Simulation summary

r²SCAN with a full core hole predicts that an O atom (neighbours Zn at 1.95 Å (which has 4 O), Zn at 2.00 Å (4 O), Zn at 2.05 Å (4 O), In at 2.06 Å (6 O)) in low-density amorphous InGaZnO4 (4.75 g/cm³) (defect-free, quenched sample 3, 1 eV broadening, energy scale calibrated to ZnO's measured peak) (remark: such values missed their lab check; a learned potential made the glass) has an onset of the O K-edge absorption (where the cross-section reaches 0.25 Mb) of 531.88 eV, a centroid of the O K-edge absorption (over 528 to 548 eV) of 538.81 eV, a peak energy of the O K-edge absorption (1st of 5 peaks) of 534.1 eV, a peak energy of the O K-edge absorption (2nd of 5 peaks) of 537.4 eV, a peak energy of the O K-edge absorption (3rd of 5 peaks) of 540.2 eV and a peak energy of the O K-edge absorption (4th of 5 peaks) of 543.2 eV.